Calculated properties

| Formula | Symmetry | Case | Theory | Energy of the cheapest swap of two unlike atoms [eV] |
|---|---|---|---|---|
| TaTiN₃ | Pnma | - | HSE06 | -0.18 |
| In₂HgCu₂S₅ | Cm | - | r2SCAN+rVV10 | 0.06 |
| MgAg₂Te₂ | P-3m1 | elements: metals | r2SCAN+rVV10 | 0.46 |
| Ni₂Mg₃Si₂ | Immm | elements: metals | r2SCAN | -0.15 |
| Al₃Co | P6₃/mmc | - | r2SCAN | 1.73 |
| Cu2CdSnTeSe3 | Cm | elements: metals | r2SCAN | 0.17 |
| eta2-CuAl | C2/m | - | r2SCAN | 0.70 |
| Fe4Pt5Zn | C2/m | elements: metals | r2SCAN | -0.24 |
| MgSb2O6 | P-31m | elements: metals | r2SCAN | 3.48 |
| InCa₃P₃ | Pnma | - | r2SCAN | 1.33 |
| stannite-type ZnCu₂SiTe₄ | - | - | r2SCAN | 0.16 |
| NiLaSb | P6₃/mmc | - | r2SCAN+rVV10 | 2.52 |
| GaIr₂Y₂ | Immm | - | r2SCAN | 1.35 |
| Lu3Co2Si3 | Cmcm | - | r2SCAN | 1.96 |
| Bi₂Mg₂Ca | P-3m1 | - | r2SCAN | 1.37 |
| Ni₃Fe₂ | C2/m | - | r2SCAN | 0.02 |